{"compound": "tetragonal AgCuSn(100) slab", "space_group": "#139", "system": "thickness t = 6.2 Å", "method": "DFT (PBEsol)", "remark": "doubtful: the cells may differ in a second way, such as a distortion that only some of them made, so their differences needn't come from the stated change", "surface energy σ [J m⁻²]": 0.93}
{"compound": "InAlO3", "space_group": "C2/m", "method": "AM05", "formation enthalpy [eV atom⁻¹]": -2.20}
{"compound": "orthorhombic Na₃Ag₂Cl₅(010) slab", "space_group": "#71", "system": "thickness t = 11.0 Å", "method": "DFT (PBE)", "electron affinity [eV]": 3.02}
{"compound": "ZrTiGeSi3", "space_group": "C2", "system": "(100) surface, 8.7 Å film", "method": "DFT (PBEsol)", "calculated band gap [eV]": 0.00}
{"compound": "Sb2Te3", "space_group": "Immm", "method": "DFT (PBEsol)", "mean density of states in a window of roughly ±0.4 eV centred on E_F [states/eV per atom]": 0.585}
{"compound": "BaSnHfZrO6", "space_group": "Fmm2", "method": "revPBE", "electron effective mass [mₑ]": 0.82}
{"compound": "orthorhombic ZnSiN2", "space_group": "Pna21", "system": "(010) surface, 6.2 Å film", "method": "DFT (PBEsol)", "ionization potential (IP) [eV]": 6.12}
{"compound": "α-tin(II) oxide", "system": "2D sheet, 5 ML", "lab value": "SnO (P4/nmm): ionisation energy = 4.65 eV (film, p-type, measured in air, photoelectron spectroscopy in air)", "method": "PBE+D3(BJ)", "ionization potential (IP) [eV]": 4.16}
{"compound": "zinc-blende SiGe(110) slab", "system": "H-capped slab of thickness 9.9 Å", "lab value": "Si0.5Ge0.5 (alloy, amorphous): optical gap = 1.45 eV (film, hydrogenated a-Si,Ge:H, about 50 at.% Ge, glow discharge, Tauc plot)", "method": "HSE06@PBE", "calculated band gap [eV]": 1.74}
{"compound": "CdGeBr₆", "system": "2D sheet", "method": "optB88-vdW", "electron affinity [eV]": 5.48}
{"compound": "NaScPd2", "space_group": "P4/mmm", "method": "PET-OMAD-S (machine-learned potential)", "isotropic shear modulus μ (Hill approximation) [GPa]": 21.67, "isotropic Young's modulus in the Voigt–Reuss–Hill (VRH) scheme [GPa]": 56.60, "C11 [GPa]": 67.60, "C12 [GPa]": 47.58, "C13 [GPa]": 36.47, "C33 [GPa]": 63.71}
{"compound": "Zn2GeO4", "space_group": "I-42d", "system": "neutral Zn vacancy, 28-atom cell", "method": "DFT (PBEsol)", "mean outward NN displacement Δr around the defect [angstrom]": 0.072, "max. displacement of host atoms [angstrom]": 0.108}
{"compound": "tetragonal AuTl₂(101) slab", "space_group": "#140", "system": "thickness t = 11.4 Å", "method": "optB88-vdW", "remark": "doubtful: it includes the strain energy of another functional's geometry", "surface energy σ [J m⁻²]": 0.53}
{"compound": "fluorite-type platinum dialuminide(111) slab", "space_group": "#225", "system": "thickness t = 17.0 Å", "method": "PW91", "mean density of states in a window of roughly ±0.2 eV centred on E_F [states/eV per atom]": 0.418}
{"compound": "PdZn3", "space_group": "P-6m2", "system": "neutral Zn vacancy (next to 3 Pd and 9 Zn), 36-atom cell", "method": "DFT (PBEsol)", "mean density of states in a window of roughly ±0.4 eV centred on E_F [states/eV per atom]": 0.373}
{"compound": "Mn3PtNi2Sb3", "space_group": "P3m1", "system": "neutral O interstitial, 36-atom cell, from the pure elements", "method": "DFT (PBEsol)", "E_f [eV]": -0.11}
{"compound": "monoclinic Cd₃ZnCl₈", "space_group": "#12", "system": "2D sheet, 2 ML", "method": "PBE+D3(BJ)", "ionization potential (IP) [eV]": 7.88}
{"compound": "rhombohedral MgZnO₂", "space_group": "#166", "system": "neutral F in an interstitial position, 28-atom simulation cell, with respect to the elemental phases", "method": "r²SCAN+D4", "remark": "doubtful: it includes the strain energy of another functional's geometry", "E_f [eV]": 1.64}
{"compound": "Pb4Hf2TiSnO12", "space_group": "Imm2", "method": "DFT (PBE)", "mixing enthalpy with respect to Amm2 Pb₂HfTiO₆ and Amm2 Pb₂HfSnO₆ [meV per atom]": -1.705, "m_h* (harmonic average over directions) [mₑ]": 0.628}
{"compound": "titanium(IV) oxide-II", "space_group": "#60", "system": "Ga-for-Ti substitution, dopant: Ga, 25%", "method": "DFT (PBEsol)", "total spin moment m_s of the cell [μ_B]": 1, "maximum local spin moment [μ_B]": 0.303}
{"compound": "cubic perovskite MgRbF3", "space_group": "Pm-3m", "method": "PET-MAD-S 1.6+D3(BJ) (machine-learned potential)", "bulk modulus B_0 [GPa]": 77}
{"compound": "TaW₂", "system": "slab cut parallel to the (001) plane, ~14 Å slab cut parallel to {110} of the cubic parent structure, with Re occupying the outermost W sites", "method": "DFT (PBEsol)", "E_vac − E_F [eV]": 4.75}
{"compound": "rock-salt HfN", "space_group": "Fm-3m", "system": "V substituting for Hf, 1 in 16", "method": "DFT (PBEsol)", "mean density of states in a window of roughly ±0.4 eV centred on E_F [states/eV per atom]": 0.299}
{"compound": "tetragonal HfVO₄", "space_group": "#119", "method": "DFT (PBE)", "remark": "doubtful", "mean density of states in a window of roughly ±0.4 eV centred on E_F [states/eV per atom]": 0.435, "spin polarisation near the Fermi level [%]": 96.76}
{"compound": "orthorhombic titanium monosilicide(010) slab", "space_group": "#65", "system": "thickness t = 14.6 Å", "method": "DFT (PBE)", "mean density of states in a window of roughly ±0.2 eV centred on E_F [states/eV per atom]": 0.688}
{"compound": "trigonal MoSi₃C₄", "space_group": "#156", "method": "GFN1-xTB (tight binding)", "mean density of states in a window of roughly ±0.4 eV centred on E_F [states/eV per atom]": 0.381}
{"compound": "rhombohedral PbCdTe₂", "space_group": "#160", "method": "r²SCAN+D3(BJ)", "electron effective mass [mₑ]": 0.29}
{"compound": "Mg2SnSiN4", "space_group": "Ama2", "system": "neutral Si-on-Sn antisite, 32-atom cell, from the pure elements", "method": "revPBE+D3(BJ)", "E_f [eV]": -2.55}
{"compound": "tetragonal ScAlN₂", "space_group": "#115", "method": "DFT (PBEsol)", "cell volume per atom [Å³/atom]": 12.3}
{"compound": "tetragonal CsKH₂F₄", "space_group": "#97", "system": "Ba-for-K substitution, on 1 of 4 sublattice sites", "method": "DFT (PBEsol)", "calculated widest band gap in the vicinity of the Fermi level [eV]": 6.241, "calculated E_LUMO − E_HOMO [eV]": 0.000}
{"compound": "orthorhombic TiGeSi(110) slab", "space_group": "#22", "system": "thickness t = 8.4 Å", "method": "DFT (PBEsol)", "mean density of states in a window of roughly ±0.2 eV centred on E_F [states/eV per atom]": 0.568}
{"compound": "rhombohedral InGaNSb(112̄0) slab", "space_group": "#160", "system": "thickness t = 7.8 Å", "method": "DFT (PBEsol)", "surface energy σ [J m⁻²]": 0.35}